First-principles data

* dissociation of adsorbed HCHO into adsorbed HCO and H on the Al/Ir-terminated IrAl(110) surface: optB88-vdW//rev-vdW-DF2 (remark: the same calculation in rev-vdW-DF2 missed its lab check) activation energy (Ea) relative to the adsorbed reactant state 0.55 eV, saddle-point energy with respect to the gaseous reactant -0.79 eV
* Li₂CdPb in No. 216, r2SCAN structure: r2SCAN with spin–orbit coupling (remark: the lattice has imaginary phonons at 295 K in one or more functionals) ρ₀λ figure of merit in the constant-mean-free-path approximation 62.2 ×10⁻¹⁶ Ω m²
* the Cu adatom on fcc Cu(331), in a larger cell of 180 sites, ideal cut: r2SCAN (remark: not checked against measurements) E_f (relative to bulk) 0.30 eV
* gaseous Hdmpd, name: 2,4-dimethyl-1,3-pentadiene: ωB97M-V//ωB97X-D3(BJ) cation relaxation energy (E_relaxed − E_neutral geometry) -0.48 eV
* H-transfer step from adsorbed CH₃CH(CH₃)CH₃ to the Ru(0001) surface, CH₃CH(CH₃)CH₃* → CH₃C(CH₃)CH₃* + H*: r2SCAN+rVV10//rev-vdW-DF2 (remark: the same calculation in rev-vdW-DF2 missed its lab check) activation energy (Ea) relative to the adsorbed reactant state 0.74 eV, saddle-point energy with respect to the gaseous reactant 0.06 eV
* Si(110), with one H on each top Si atom, (tert-butyl)phosphine adsorbed, 1.25 nm² cell: optB88-vdW//r2SCAN+rVV10 (remark: not checked against measurements) molecular adsorption energy, E(surface + molecule) − E(surface) − E(molecule) -0.42 eV
* reaction of NbF₅ with HCl to form NbClF₄ and HF in the gas phase: ωB97X-D3(BJ) newly formed Nb–Cl bond distance in product 1 2.25 angstrom, Mayer bond index for the Nb-Cl bond formed in the first product 1.12, Hirshfeld charge q(Nb) in the first product 1.06 e, length of the newly formed H–F bond in the second product 0.93 angstrom, MBO of the newly formed H–F bond in product 2 0.97
* low-density amorphous structure of InGaZnO₄ at 4.75 grams per cubic centimetre, O atom (bonded to 1 Ga and 2 Zn; 3.26 Å from the defect) at an O vacancy (charge 0; the missing O was bonded to 1 Ga and 2 Zn; nearest metals Ga at 1.5 Å, Zn at 1.7 Å, Zn at 2.8 Å, In at 3.1 Å and Ga at 3.6 Å): HSE06 on r2SCAN geometries (remark: such values missed their lab check; a learned potential made the glass) ¹⁷O C_Q 4.86 MHz